DFT results

Q: What does GGA-PBEsol give for Mn$_{7}$Ni$_{3}$ (C2/m, No. 12) (remark: not the ground state; doubtful)?
A: The energy of formation is 0.0 eV per atom.

Q: What does SevenNet-0 (machine-learned potential) give for PbSbSe₂I (C2/m)?
A: The energy of formation is -0.5 eV per atom.

Q: What does BEEF-vdW give for Hg$_{2}$Mg$_{4}$SeTe$_{5}$ (P3m1, No. 156)?
A: The energy of formation is -0.6 eV per atom.

Task: estimate the RPA@r2SCAN result for Cu$_{3}$Sn$_{2}$Sb (P4/mmm, No. 123).
Answer: energy of formation 0.2 eV per atom

Task: estimate the SevenNet-l3i5 (machine-learned potential) result for CoPd$_{3}$ (Pmmn, No. 59).
Answer: energy of formation 0.0 eV per atom

Task: estimate the r²SCAN result for ZrGe$_{2}$Si$_{3}$N$_{8}$ (Cc, No. 9).
Answer: energy of formation -0.9 eV per atom

Q: What does r2SCAN+D3(BJ) give for W₂V₂S₇Te (P3m1)?
A: The energy of formation is -0.9 eV per atom.

Task: estimate the rev-vdW-DF2 result for ordered Ge$_{0.2}$Sn$_{0.8}$S$_{1.4}$Se$_{0.6}$ (P3m1, No. 156).
Answer: energy of formation -0.4 eV per atom

Task: estimate the optB88-vdW result for ordered Mg$_{0.4}$Cd$_{0.2}$Zn$_{0.4}$Se (I$\bar{4}$m2, No. 119) (remark: doubtful: it includes the strain energy of another functional's geometry).
Answer: energy of formation -0.9 eV per atom

Q: What does PET-MAD-S 1.6 (machine-learned potential) give for Ca$_{2}$GeF$_{8}$ (C2/m, No. 12)?
A: The energy of formation is -3.6 eV per atom.

Q: What does GGA-PBEsol give for WCo$_{7}$ (I4/mmm, No. 139)?
A: The energy of formation is 0.0 eV per atom.

Task: estimate the r2SCAN+rVV10 result for ordered Ca$_{2}$Si$_{0.5}$Ge$_{0.5}$O$_{4}$ (Cmmm, No. 65) (remark: doubtful: it includes the strain energy of another functional's geometry).
Answer: energy of formation -3.0 eV per atom

Task: estimate the MACE-MPA-0 (machine-learned potential) result for ordered Mo$_{0.25}$W$_{0.75}$Te$_{2}$ (P$\bar{1}$, No. 2) (remark: doubtful: it includes the strain energy of another functional's geometry).
Answer: energy of formation -0.2 eV per atom

Task: estimate the LDA result for MgZn$_{2}$S$_{3}$ (C222, No. 21) (remark: doubtful: it includes the strain energy of another functional's geometry).
Answer: energy of formation -1.1 eV per atom

Q: What does vdW-DF-cx give for Ti2Ni2In (P4/mbm) (remark: doubtful: it includes the strain energy of another functional's geometry)?
A: The energy of formation is -0.4 eV per atom.

Q: What does TM give for Ca$_{2}$SiTe$_{4}$ (P2$_{1}$/m, No. 11) (remark: doubtful: it includes the strain energy of another functional's geometry)?
A: The energy of formation is -0.9 eV per atom.